First-principles data

wurtzite-stannite Cu₂MgSiSe₄(010) surface by r2SCAN => valence band maximum below the vacuum level 5.12 eV
V3Ru3Os2CuGe (R3m) by r2SCAN => rigidity modulus 122 GPa, Young's modulus E 320 GPa
Cd4SbPI2 (Pc) by r²SCAN+rVV10 => rigidity modulus 9 GPa, Young's modulus E 24 GPa
Zn(OH)₂·H₂O(110) surface (Cc) by r2SCAN (remark: may be polar) => surface energy γ 0.58 J m⁻²